DFT results

crystal  space group  theory  remark  ΔH$_{f}$ [eV atom⁻¹]
trigonal SrMg$_{5}$P$_{4}$  P$\bar{3}$m1  TPSS  doubtful: it includes the strain energy of another functional's geometry  -0.89
tetragonal Ti$_{2}$TaWN$_{2}$  P4mm  DFT-HSE06  -  -0.55
Al4Se3Po2  C2/m  DFT-HSE06  -  -0.46
tetragonal FeAu$_{3}$  I4/mmm  OFR2  doubtful: it includes the strain energy of another functional's geometry  0.13
trigonal LaZrPt$_{2}$Ge$_{2}$  P$\bar{3}$m1  MS-B86bl  -  -1.11
monoclinic In$_{2}$AlGaN$_{2}$Sb$_{2}$  Pm  DFT-HSE06  -  -0.04
tetragonal NbTiPd$_{2}$Cu$_{2}$Al$_{2}$  P$\bar{4}$m2  MS-PBEl  -  -0.51
tetragonal AgMg$_{2}$GaS$_{4}$  I$\bar{4}$2m  DFT-PBEsol  -  -0.97